Formula; Symmetry; Method; Result
PdTmGe; Imm2, #44; r²SCAN; "C44 45.7 GPa; C55 60.7 GPa; C66 44.8 GPa"
PdY3O; Cmcm, #63; r²SCAN; "C11 152 GPa; C12 60.6 GPa; C13 74.1 GPa; C22 141 GPa; C23 70.6 GPa; C33 111 GPa"
Y2PdSi2; C2/m; r²SCAN; "C44 69.1 GPa; C55 63.7 GPa; C66 73.0 GPa; C15 -3.0 GPa; C25 6.7 GPa; C35 9.9 GPa"
AlInCu2Rh2Hf2; P-4m2, #115; r²SCAN; "C11 245 GPa; C12 105 GPa; C13 148 GPa; C33 201 GPa; C44 70.2 GPa; C66 31.8 GPa"
Y2Rh3Si5; C2/c; r²SCAN; "C11 240 GPa; C12 142 GPa; C13 102 GPa; C22 247 GPa; C23 106 GPa; C33 234 GPa"
C13H32Br2N2O2; P1, #1; r2SCAN+rVV10; "C44 4.4 GPa; C55 7.6 GPa; C66 5.0 GPa; C14 -0.5 GPa; C15 0.4 GPa; C16 -0.5 GPa"
C14H11ClF3N; P-1, #2; r2SCAN+rVV10; "C45 -5.3 GPa; C46 5.6 GPa; C56 -9.5 GPa"
chalcopyrite InCuS2; -; r²SCAN; "C11 94.1 GPa; C12 62.3 GPa; C13 63.3 GPa; C33 96.0 GPa; C44 39.8 GPa; C66 37.7 GPa"
Ca2CrAsO6; P21/m; r2SCAN+U; "C44 126 GPa; C55 110 GPa; C66 112 GPa; C15 10.4 GPa; C25 -3.0 GPa; C35 -9.1 GPa"
La2Ge3Si; Imm2, #44; r²SCAN; "C44 11.2 GPa; C55 17.2 GPa; C66 42.3 GPa"
Ag4La3P4O2; I4/mmm, #139; r²SCAN; "C11 155 GPa; C12 54.2 GPa; C13 57.9 GPa; C33 104 GPa; C44 33.7 GPa; C66 47.6 GPa"
La6BiSb2Se3; C2/m; r2SCAN+rVV10; "C44 68.2 GPa; C55 27.7 GPa; C66 24.9 GPa; C15 20.4 GPa; C25 -10.7 GPa; C35 -8.1 GPa"
KMoP2O7; P21/c; r2SCAN+U; "C11 71.2 GPa; C12 36.4 GPa; C13 20.4 GPa; C22 115 GPa; C23 19.8 GPa; C33 144 GPa"
La5ScAg6; Immm; r²SCAN; "C11 77.5 GPa; C12 50.5 GPa; C13 35.6 GPa; C22 80.4 GPa; C23 46.7 GPa; C33 75.8 GPa"
Ga3ZnSr2; Cm, #8; r²SCAN; C46 8.6 GPa
Sn4Sb3; R-3m, #166; r2SCAN+rVV10; "C11 90.6 GPa; C12 27.4 GPa; C13 32.1 GPa; C33 72.7 GPa; C44 36.7 GPa; C14 12.0 GPa"
Ir3SrB2; P6/mmm, #191; r²SCAN; "C11 417 GPa; C12 148 GPa; C13 126 GPa; C33 480 GPa; C44 128 GPa"
SrB2Se4; P21/c; r²SCAN; C46 -8.8 GPa
Ni2HfSc; Fm-3m, #225; r²SCAN; "C11 209 GPa; C12 107 GPa; C44 51.9 GPa"
SrRh2B2; Fddd; r²SCAN; "C44 67.8 GPa; C55 76.7 GPa; C66 72.3 GPa"
C15H13N3O2; P-1, #2; r2SCAN+rVV10; "C44 7.2 GPa; C55 4.8 GPa; C66 3.5 GPa; C14 -0.6 GPa; C15 -0.7 GPa; C16 -0.6 GPa"
monoclinic Ni3Ta; -; r²SCAN; C46 -13.8 GPa
FeMo4Nb5; P4/mmm, #123; r²SCAN; "C11 363 GPa; C12 132 GPa; C13 133 GPa; C33 366 GPa; C44 49.9 GPa; C66 55.6 GPa"
Zn3Cr4(PO4)6; P-1; r2SCAN+U; "C11 330 GPa; C12 88.7 GPa; C13 75.2 GPa; C22 233 GPa; C23 112 GPa; C33 211 GPa"